- MgIr2In (Fm-3m, #225): optB86b-vdW D(E) averaged from about 0.4 eV below to about 0.4 eV above EF 0.370 states/eV per atom
- AgCd2AlTe4 (I-42m): r2SCAN orientationally averaged effective hole mass (harmonic average) 0.328 m0, Hill shear modulus 15.64 GPa, Young's modulus (Voigt–Reuss–Hill average) 41.90 GPa, elastic stiffness constant C11 57.12 GPa, elastic stiffness constant C12 36.37 GPa, elastic stiffness constant C13 37.49 GPa